First-principles data

Within DFT-PBEsol, a neutral Co vacancy in Hf3Co in Cmcm (24-atom cell) is found to have a DOS within ~0.4 eV of EF of 1.191 states/eV per atom.
Within DFT-PBEsol, a neutral lanthanum vacancy (14-fold site) in orthorhombic Mg₃La₄ in Cmmm (magnesium-rich, 28 atoms/cell) is found to have a formation energy E_f of 1.0 eV.
Within DFT-r2SCAN, Pb substituting for Si in RbAu3Si in R3 (1 in 7) is found to have a cell length a of 6.868 Å, a lattice constant c of 8.904 Å, a mean dopant–neighbour distance over the 6 closest atoms of 2.830 Å and a volumetric strain based on volume per atom of 3.447 %.
A neutral La vacancy in La2CrGa6 in Fm-3m (36-atom cell) was studied in N12 (remark: not the ground state; doubtful), where its total spin magnetic moment of the cell equals 0.006 μB and its largest local spin magnetic moment μ_spin equals 0.002 μB.
Within DFT-r2SCAN, a neutral hydrogen vacancy (site 2 of 4) in triclinic H₄MnPO₅F in P1̄ (periodic cell with 24 atoms) is found to have a total spin magnetic moment of the cell of 9 μB and a largest local spin magnetic moment μ_spin of 4.396 μB.
monoclinic dialuminum tritelluride in Cc was studied in LAK, where its calculated min. direct gap equals 2.071 eV. Experiment gives Al2Te3 (hexagonal, P63mc) a band gap of 2.3 eV.
PbF3 in Fm-3m was studied in DFT (LDA), where its ΔEf equals -2.3 eV atom⁻¹.
Within DFT-HSE06, monoclinic Ta₂NbVO₁₀ in Pm is found to have a density of 4.684 g/cm³, an average distance from each atom to its closest neighbor of 1.808 Å, a cell length a of 5.639 Å, a b of 6.557 Å, a lattice constant c of 6.390 Å and a lattice parameter β (conventional cell) of 92.73 degrees.
Within DFT-PBEsol, monoclinic CoAuCu₄Sn₆ in C2/m is found to have a minimum optical phonon frequency ω_min at the Γ point (imaginary modes negative) of 55.72 cm-1.
A neodymium-on-lanthanum substitution in rhombohedral lanthanum gallium oxide (25% Nd substitution) was studied in DFT-HSE06, where its calculated ε(lowest unoccupied) − ε(highest occupied) equals 5.168 eV, its total spin magnetic moment of the cell equals 3 μB and its largest local spin magnetic moment μ_spin equals 2.829 μB.
Within OFR2, the (1 0 1) face of tetragonal Zr₂TiGe₂ in P4/mbm (11.6 Å thin film) is found to have a DOS within ~0.2 eV of EF of 0.989 states/eV per atom.
Within DFT-HSE06, a neutral arsenic vacancy (site 4 of 4) in rhombohedral Al₇P₃As₄ in R3m (42-atom supercell, referenced to the pure elements) (remark: doubtful: it includes the strain energy of another functional's geometry) is found to have a formation energy E_f of 4.5 eV.
A neutral scandium vacancy (site 2 of 3) in orthorhombic Sc₅AlN₆ in Cmmm (periodic cell with 24 atoms) was studied in DFT-PBEsol (remark: doubtful), where its total spin magnetic moment of the cell equals 0.253 μB and its largest local spin magnetic moment μ_spin equals 0.036 μB.
The (1 0 0) face of monoclinic Hf₂CoSn in P2₁/m (16.3 Å thin film) was studied in r²SCAN+rVV10, where its E_vac − EF equals 4.4 eV.
Within DFT-HSE06, the (1 1 0) face of cubic lithium magnesium nitride in F4̄3m (7.0 Å thin film) is found to have a surface energy per unit area of 1.5 J m-2.
Within rVV10+SOC, the (10-10) surface of Mg2Tl in P-62m (14.1 Å film) is found to have an E_vac − EF of 3.9 eV.
Al substituting for Nb in Nb2C in P-3m1 (1 in 18) was studied in DFT-PBEsol, where its DOS within ~0.4 eV of EF equals 0.501 states/eV per atom.
Al substituting for Zn (next to 3 S and 1 Te) in Zn3S2Te in R3m (1 in 12) was studied in PBEsol+D3(BJ), where its substitution energy E_sub equals 0.8 eV.
Within DFT (LDA), the (0 0 1) face of orthorhombic Pb₂CdS₃ in Immm (18.2 Å thin film) is found to have an ionization energy of 4.5 eV.
The (0 1 0) face of monoclinic KCNSe in P2₁/c (3.7 Å thin film) was studied in DFT-HSE06, where its average distance from each atom to its closest neighbor equals 1.728 Å, its film thickness measured between the outermost atomic centers equals 3.225 Å and its closest atom–atom distance equals 1.170 Å.
A gold-on-zinc substitution in ilmenite-type zinc metagermanate in R3̄ (on 1 of 8 sublattice sites) was studied in DFT-HSE06, where its calculated ε(lowest unoccupied) − ε(highest occupied) equals 1.549 eV, its total spin magnetic moment of the cell equals 1 μB and its largest local spin magnetic moment μ_spin equals 0.608 μB.
A neutral As vacancy (site 3 of 4) in Al3As2Sb in Pm (48-atom cell, from the pure elements) was studied in r²SCAN+D4 (remark: doubtful: it includes the strain energy of another functional's geometry), where its formation energy E_f equals 4.6 eV.
hexagonal Ba₃As₂Bi in P6̄2m was studied in BEEF-vdW, where its V/N equals 41 Å3/atom.
tetragonal LaAu₄Ag₂ in I4/mmm was studied in DFT-PBEsol, where its ΔEf equals -0.4 eV atom⁻¹.